We ran r2SCAN on MgRuO4 in P2/c, #13 and found that its calculated band gap is 0.20 eV. When BaSr2O3 in P-3m1, #164 is calculated with r2SCAN0, the high-frequency dielectric constant ε∞ is 3.35, the frequency of the softest optical mode at the Brillouin-zone center is 70 cm⁻¹ and the highest optical phonon frequency for q → 0 including the nonanalytic term is 467 cm⁻¹. When scheelite SrWO4 is calculated with HSE06, the calculated band gap is 6.05 eV. When ordered BeTe0.5S0.5 in I-42d, #122 is calculated with HSE06, the calculated minimum vertical gap between the valence and conduction bands is 2.97 eV. When the (10-12) facet of Nb2InC MAX phase is calculated with r2SCAN, the vacuum work function is 3.62 eV. When ruarsite (RuAsS) in P21/c, #14 is calculated with HSE06+D3, the calculated band gap is 1.63 eV. In the lab, it shows an optical gap of 1.2 eV (arsenopyrite type, 298 K, approximate, diffuse reflectance). When Ba2Pd3 in Cmce, #64 is calculated with r2SCAN, the r2SCAN resistivity of a square wire of width 8 nm at 300 K, including any spin-orbit correction is 60.4 μΩ·cm, the Drude transport lifetime τtr at T = 300 K is 32.5 fs, the ρph(77 K) from Ziman's formula (r2SCAN, with any SOC correction) is 7.38 μΩ·cm, the r2SCAN plasma frequency is 2.15 eV, the d ln ρe-ph/dT at T = 300 K (r2SCAN, SOC-corrected where applicable) is 0.340 % per K and the resistivity anisotropy ρ_max/ρ_min (r2SCAN, with any spin-orbit correction) is 2.05. When the (11-23) facet of CdGa4Sb4S in R3m, #160 is calculated with r2SCAN+rVV10, the specific surface energy is 0.76 J/m2. When Cu2NiSiO5 in C2/m, #12 is calculated with r2SCAN+U, the calculated minimum vertical gap between the valence and conduction bands is 1.20 eV. When MgHg2Te3 in Imm2, #44 (temperature: 300) is calculated with HSE06, the c-axis lattice thermal conductivity at 300 K from the Boltzmann transport equation with HSE06 is 1.22 W/m-K. When the (130) surface of UAl in Cmcm is calculated with r2SCAN, the specific surface energy is 1.38 J/m2. When KTaCl6 in C2/c, #15 is calculated with HSE06, the calculated minimum vertical gap between the valence and conduction bands is 3.89 eV.